amorphous InGaZnO4 of low density (4.75 g/cm³), Ga atom (bonded to 4 O; 3.05 Å from the defect) at interstitial H (charge -1; as a hydroxyl; nearest metals Ga at 2.3 Å, In at 2.6 Å, Zn at 3.0 Å, Ga at 3.1 Å and In at 3.1 Å)
functional: r²SCAN
remark: not checked against measurements; a learned potential made the glass; metals trap two of the electrons, and in HSE06 such forms are almost never as stable as charge +1; without the cell's charged background, about 0.2 eV higher per unit of positive charge; with the core hole its sign may differ
initial-state Ga 1s binding-energy shift (relative to its element's mean in the defect-free film): -0.11 eV
initial-state Ga 1s binding-energy shift (relative to the same atom without the defect): -0.40 eV